DFT results

| Formula | Case | Method | Remark | Calculated majority-spin in-gap impurity band centroid above the valence band edge [eV] | Calculated lower edge of the majority-spin in-gap impurity band relative to the VBM [eV] | Calculated height of the majority-spin in-gap dopant band top above the VB edge [eV] | Fractional occupation of the majority-spin impurity band in the band gap [%] | Pb contribution to the majority-spin impurity band in the band gap [%] | Projection of the spin-up (majority) in-gap impurity band onto the atoms adjacent to Pb [%] |
|---|---|---|---|---|---|---|---|---|---|
| R3m InGaZnO4 with 25% of the In atoms replaced by Pb (3.1×10²¹ cm⁻³) | crystal with Ga and Zn in separate layers, periodic array of neutral dopants, at the undoped r2SCAN lattice, no spin-orbit coupling | LAK on r2SCAN geometries | not checked against measurements; its carriers are neither clearly free nor bound | 1.66 | 0.77 | 1.94 | 82 | 36 | 53 |